compound  space group  system  functional  aluminum-27 nuclear quadrupole coupling eQV_zz/h [MHz]  net spin within the atom's Voronoi cell [electrons]
w-AlN  -  gallium-for-aluminum substitution paired with a missing aluminum atom, charge 0, spin 3/2, about Cs symmetry, nucleus: Al with 4 N at 1.86 to 1.89 Å, 3.76 Å from the atom with the most spin, mean of 2 alike  r2SCAN on HSE06 geometries  -2.57  -0.001
alpha-Al2O3  R-3c  Ca on Al's site next to Mg on Al's site, charge -1, spin 1/2, about C1 symmetry, nucleus: Al with 6 O at 1.82 to 1.98 Å, 1.92 Å from the atom with the most spin  PBEsol on HSE06 geometries  3.88  -0.005